F at the Σ3(110) twist GB in bcc Mo (solute coverage 1.19 atoms/nm²) was studied in r2SCAN (remark: this method missed its lab check), where its segregation energy at the most stable site, relative to the most stable site in bulk Mo (negative = bound) equals -0.83 eV.